Calculated properties

We ran PW91 on orthorhombic Sr2BiNbO6 [Pmm2, no. 25] and found that its volume is 17.6 Å³/atom.
We ran LDA+SOC on Ge8SSe7 [Pm] (+3% biaxial strain in the (001) plane) and found that its calculated smallest direct gap is 0.828 eV.